PBEsol predicts that SrV2P4O14 (space group P-1) (-0.75% uniaxial strain along [010]) has a magnetic moment of 0.19 μB per atom.
PBE gives B1 KH a calculated band gap of 3.43 eV.